Simulation summary

According to r²SCAN, Cr₂Co₃Ir₃ in P6̄m2 has an E_form of -0.1 eV per atom.